DFT results

With rev-vdW-DF2, we obtain for Ru(Me-amd) adsorbed on Ru(10-11) (Me-amd: N,N'-dimethylacetamidinate) a net charge of the adsorbed species by Bader analysis of -0.52 e, an adsorption-induced work function shift Δφ for a surface area of 0.93 nm² per adsorbate of -1.28 eV and a largest harmonic frequency of the adsorbed species of 3024 cm-1.

With rev-vdW-DF2, we obtain for CO2 on O/Mo(110) at an O precoverage of 6.2 atoms/nm² (1.12 nm² cell) a net charge of the adsorbed species by Bader analysis of -1.18 e, a ΔΦ (after minus before adsorption) of 0.40 eV and a largest harmonic frequency of the adsorbed species of 1340 cm-1.

With r2SCAN+rVV10, we obtain for SiH4 adsorbed on α-cristobalite SiO2(101) with 4.9 NH2 per nm² (coverage 0.61 per nm², intact) (remark: the surface is metastable, as it has a lower form) a net charge of the adsorbed species by Bader partitioning of 0.00 e and a ΔE_vac on adsorption of 0.21 eV.

With rev-vdW-DF2, we obtain for HCl on Cl/Rh(111) at an Cl precoverage of 7.0 atoms/nm² (1.01 nm² cell) a net charge of the adsorbed species by Bader analysis of -0.02 e, a ΔΦ (after minus before adsorption) of 0.41 eV and a largest harmonic frequency of the adsorbed species of 2559 cm-1.

With r2SCAN+rVV10, we obtain for Sn(NMe2)4 adsorbed on Si(110), with one H on each top Si atom (coverage 0.80 per nm², intact) a net charge of the adsorbed species by Bader partitioning of 0.00 e and a ΔE_vac on adsorption of -0.33 eV.

With r2SCAN+rVV10, we obtain for SiMe3(OMe) adsorbed on Ir(111), with a quarter layer of O in fcc hollows (2×2) (coverage 0.98 per nm², intact) (remark: a bond of the surface opens) a net charge of the adsorbed species by Bader partitioning of 0.10 e and a change in surface work function due to the adsorbate of -1.24 eV.